Calculated properties

formula & system & functional & remark & average cation Bader charge in cation layer 1 from the surface (averaged over both surfaces) [e] & average cation Bader charge in cation layer 2 from the surface (averaged over both surfaces) [e] & average cation Bader charge in cation layer 3 from the surface (averaged over both surfaces) [e] & average cation Bader charge in cation layer 4 from the surface (averaged over both surfaces) [e] \\
\hline
freestanding (101)-oriented monoclinic HfO₂ (P21/c) thin film with a thickness of 7 cation layers & pristine surface & r2SCAN+rVV10 & not checked against measurements & 2.55 & 2.64 & 2.65 & 2.65 \\